First-principles data

formula & symmetry & theory & remark & formation enthalpy [eV per atom] \\
\hline
Sn$_{4}$S$_{3}$Se & Imm2, no. 44 & DFT-PBE & doubtful: it includes the strain energy of another functional's geometry & -0.43 \\